{"formula": "C-type Y2O3", "case": "vacancy on the O sublattice (VO), charge +1, spin 1/2, about C1 symmetry, nucleus: Y with 5 O at 2.17 to 2.27 Å, 4.23 Å from the atom with the most spin", "xc": "HSE06", "remark": "hardly checked against measurements for such a metal; the orbital term is left out, and may be large; the isotropic part lacks core polarization", "smallest-magnitude principal value of the ⁸⁹Y hyperfine tensor [MHz]": -37.1, "⁸⁹Y hyperfine A-tensor eigenvalue of second-largest magnitude [MHz]": -37.3, "⁸⁹Y HFC principal value (largest in magnitude) [MHz]": -53.2}